Simulation summary

Ga4PAs2Sb in Cm by GGA-PBEsol → ΔHf -0.25 eV per atom
Au1 Ni3 Sn4 in P2/m, #10 by GGA-PBEsol → ΔHf -0.29 eV per atom
Hf3 Se8 Ti1 in C2/m, #12 by SevenNet-0 (machine-learned potential) (remark: doubtful: it includes the strain energy of another functional's geometry) → ΔHf -1.28 eV per atom
S2 Se2 Sn1 Ti1 in P2/m, #10, 2D sheet, 1L by PBE+D3(BJ) → ΔHf -0.70 eV per atom
Al5 As5 In1 P1 in Cm, #8 by PBEsol+D3 (remark: doubtful: it includes the strain energy of another functional's geometry) → ΔHf -0.41 eV per atom
Hf2ZrTiN4Br4 in Fmm2, sheet, 1 layer by MACE-MPA-0+D3(BJ) (machine-learned potential) → ΔHf -1.75 eV per atom
Cl5 I1 Mg3 in P31m, #157 by r2SCAN+D3(BJ) → ΔHf -2.06 eV per atom
Cs1 F4 H2 K1 in I422, #97 by PET-MAD-S 1.6 (machine-learned potential) → ΔHf -2.40 eV per atom
Al1 Ga1 O6 Sc2 in R3, #146 by GGA-PBEsol → ΔHf -3.06 eV per atom
Ge1 Si3 W2 in Amm2, #38 by PET-OMAD-S (machine-learned potential) → ΔHf -0.32 eV per atom
As1 Ga2 Sb1 in P4mm, #99 by PBE+D3(BJ) → ΔHf 0.00 eV per atom
HfSn3O8 in C2/m by SCAN (remark: doubtful: it includes the strain energy of another functional's geometry) → ΔHf -2.41 eV per atom
Cd1 O3 Sn1 in C2/m, #12 by PBE+D3 (remark: doubtful: it includes the strain energy of another functional's geometry) → ΔHf -1.42 eV per atom
H6 Mg1 Rb2 Zn1 in Fm3̄m, #225 by LDA → ΔHf -0.28 eV per atom
Ge2STe in Cm by GGA-PBE → ΔHf -0.15 eV per atom
Ca1 Hf1 Si2 in Amm2, #38 by rVV10 (remark: doubtful: it includes the strain energy of another functional's geometry) → ΔHf -0.40 eV per atom